Calculated properties

compound; symmetry; case; functional; remark; result
NbMo3CN3; P3m1, no. 156; +0.8% biaxial strain in the (0001) plane; SevenNet-0 (machine-learned potential); -; mean atomic volume 10.8 Å³ per atom
In2GaBNP3; P1, no. 1; +2% biaxial strain in the (010) plane, other dimensions held; evGW@r2SCAN; -; calculated minimum direct band gap 0.640 eV
TiNiAl4; P-1; -; SevenNet-0 (machine-learned potential); -; bulk modulus B0 103 GPa
Fe5Pt2PdNi2 intermetallic; P4/mmm, no. 123; +2.4% biaxial strain in the (100) plane, other dimensions held; DFT-PBEsol; doubtful; strain energy Es 20.94 meV/atom
cesium niobium oxide CsNbO3; P4mm, no. 99; -; rSCAN; doubtful; electron effective mass m* 0.53 mₑ
potassium lutetium telluride KLuTe2; P6_3/mmc, no. 194; -; DFT-PBEsol; -; mean atomic volume 33.2 Å³ per atom
Nb2VSe4Te2; P3m1, no. 156; -; hybrid DFT (HSE06); doubtful: it includes the strain energy of another functional's geometry; ΔHf -0.83 eV per atom
AlSBr; P3m1; -; GW (G0W0 from r2SCAN); -; calculated electronic band gap 4.79 eV
sodium mercury lead antimonide NaHgPbSb; F-43m, no. 216; -; MACE-MPA-0 (machine-learned potential); without LO-TO splitting; top zone-centre optical mode 118 1/cm
Rh3Ni3Ru2Al8 intermetallic; P4/mmm, no. 123; +0.5% biaxial strain in the (001) plane; DFT (r2SCAN); -; "density of states within about 0.4 eV of the Fermi energy 0.329 states/eV per atom; strain energy Es 0.727 meV/atom; mean in-plane stress (negative in compression) 1.704 GPa"
hafnium niobium vanadium nitride Hf2NbVN4; P-1, no. 2; P-1 order with 60% unlike pairs; DFT-PBEsol; -; ΔHf -1.61 eV per atom
Ta2Au intermetallic; C2/m, no. 12; on the lattice of V2Au; PET-OMat-S (machine-learned potential); -; "shear modulus (VRH average) 70.91 GPa; Hill Young's modulus EH 200.4 GPa; polycrystalline Poisson's ratio ν (Hill average) 0.413; speed of sound (longitudinal, polycrystalline) 4.801 km/s; speed of sound (shear waves, polycrystal) 1.847 km/s; elastic Debye temperature θD 253.6 K"
ordered Ti1.5Zr0.5BiP; P3m1, no. 156; -; PET-OMat-S (machine-learned potential); -; bulk modulus B0 102 GPa
Ga7N2P5; I-4m2; -; DFT-PBEsol; -; mean atomic volume 17.3 Å³ per atom
Be2HgSSe2; Cmc2_1, no. 36; -; MACE-MPA-0 (machine-learned potential); -; "shear modulus (VRH average) 33.56 GPa; Hill Young's modulus EH 86.63 GPa; polycrystalline Poisson's ratio ν (Hill average) 0.291; speed of sound (longitudinal, polycrystalline) 4.475 km/s; speed of sound (shear waves, polycrystal) 2.430 km/s; elastic Debye temperature θD 297.9 K"
Ca3CdZn2N2As2; Pm, no. 6; -; DFT (r2SCAN); -; optical transition energy (median) 3.857 eV